Simulation summary

Compound; Symmetry; System; Functional; Result
YGaPb; P-62m; -; DFT-PBEsol; "lattice constant a 7.674 Å; c lattice constant 4.240 Å; density ρ 8.428 g/cc; mean nearest-neighbor separation 2.867 Å"
spinel lithium zinc niobate; -; +1.6% uniaxial strain along [001], other dimensions held; PET-OMAD-S (machine-learned potential); "strain energy per atom 1.317 meV per atom; σ (uniaxial, tension positive) 2.405 GPa"